1. Mo-site Fe paired with a neighbouring Te vacancy in free-standing ML 2H-MoTe₂: HSE06 (remark: not checked against measurements) binding energy (neutral defects, isolated defects minus complex) 1.32 eV
2. Cr_Mo with adjacent adsorbed H in monolayer 2H-MoSe₂ without substrate: HSE06 (remark: the same atoms are lower as another defect; not checked against measurements) binding energy (neutral defects, isolated defects minus complex) 1.02 eV
3. substitutional Zn on the Sn site adjacent to a S vacancy in freestanding single-layer 1T-SnS₂: HSE06 (remark: not checked against measurements) binding energy (neutral defects, isolated defects minus complex) 2.24 eV
4. out-of-plane pair of neighboring C_Se substitutions in unsupported monolayer 2H-WSe₂: HSE06 (remark: not checked against measurements) binding energy (neutral defects, isolated defects minus complex) 0.25 eV
5. Ru on W's site beside an adatom of H in free-standing monolayer 2H-WS2: r2SCAN+rVV10 (remark: not checked against measurements) binding energy (neutral defects, isolated defects minus complex) 1.68 eV